DFT results

r2SCAN+rVV10 predicts that FeNiB2 (space group Imma) has a theoretical band gap of 0.00 eV.
GGA-PBEsol gives the lead cadmium sulfide PbCdS₂ (space group No. 123) a theoretical band gap of 0.00 eV.
LDA predicts that the Ca-Pb-Al compound Ca₅Pb₄Al (space group No. 123) (at 0.5 GPa) has a theoretical band gap of 0.00 eV.
HSE predicts that the titanium ruthenium silicide TiRuSi (space group No. 62) (+1% uniaxial strain along [010]) has a theoretical band gap of 0.00 eV.